Simulation summary

| crystal | space group | method | remark | K0 [GPa] |
|---|---|---|---|---|
| beryllium nickel oxide Be6NiO8 | No. 225 | PBEsol+U | - | 221 |
| V-Cr compound V5Cr | No. 194 | GGA-PBEsol | - | 204 |
| ordered Sn0.25Ge0.75S0.25Se0.75 | No. 6 | SevenNet-l3i5 (machine-learned potential) | doubtful: the cell is unstable against strain in DFT | 32 |
| Ta-Sn-Au compound Ta12Sn3Au | No. 202 | GGA-PBEsol | - | 198 |
| Mg-Y-Ag compound Mg2YAg | No. 44 | SevenNet-0 (machine-learned potential) | - | 48 |
| Ta-W-Mo compound TaW2Mo4 | No. 107 | EAM (force field) | - | 270 |
| iron antimonate (FeSbO4) | No. 65 | GGA-PBEsol | doubtful: it relaxed to a cell whose proportions differ from the given one's by over 8% | 177 |
| BaBiAgSSe2 | No. 63 | PET-OMAD-S+D3(BJ) (machine-learned potential) | - | 56 |
| Cu2Co2TiSnSe8 | No. 12 | PET-OMat-S (machine-learned potential) | - | 73 |
| iron cobalt gallium silicide FeCoGaSi | No. 216 | r²SCAN | - | 236 |
| HfZr2N | R-3m | GGA-PBEsol | - | 141 |
| lutetium iridium oxide Lu6IrO12 | No. 148 | MACE-MPA-0+D3(BJ) (machine-learned potential) | - | 158 |
| ordered Mg0.5Cd0.5Te0.5S0.5 | No. 8 | MACE-MPA-0+D3(BJ) (machine-learned potential) | - | 47 |
| strontium zinc fluoride SrZn2F6 | No. 12 | PET-MAD-S 1.6 (machine-learned potential) | - | 61 |
| ordered AlP0.8Sb0.2 | No. 8 | GGA-PBEsol | - | 78 |
| TiBi2 | Fddd | GGA-PBEsol | - | 82 |
| Ga3Al2As3Sb2 | Cm | GGA-PBEsol | - | 62 |
| Sr2LaYO8 | Cm | r²SCAN | - | 78 |
| Zr2Nb2C3 | R-3m | GGA-PBEsol | - | 204 |
| YbAgIn2 | Cmcm | r²SCAN | - | 60 |
| RbCdInIBr5 | No. 1 | r²SCAN | - | 13 |
| Ir-Rh-Ni compound IrRh2Ni5 | No. 139 | MACE-MPA-0 (machine-learned potential) | - | 235 |
| ordered In1.5Al0.5O3 | No. 187 | SevenNet-0 (machine-learned potential) | - | 160 |
| Cs2HfCl5I | I4mm | GGA-PBEsol | - | 11 |
| Ta-Co compound Ta4Co5 | No. 139 | SevenNet-0 (machine-learned potential) | - | 234 |
| Ta4Nb2C5 | C2/m | PET-OMat-S (machine-learned potential) | - | 253 |
| Mg-Sc-Cu compound MgScCu2 | No. 225 | PET-OMat-S (machine-learned potential) | - | 79 |
| Nb2BAs | P63/mmc | GGA-PBEsol | - | 205 |
| Rh7Al3 | C2/m | PET-MAD-S 1.6 (machine-learned potential) | - | 210 |
| BaAg2SiSe2Te2 | No. 5 | SevenNet-l3i5 (machine-learned potential) | - | 27 |
| Ba2SrFe2SnO9 | P-3m1 | GGA-PBEsol | - | 153 |
| Zr2PtGeSi | C2/m | GGA-PBEsol | - | 168 |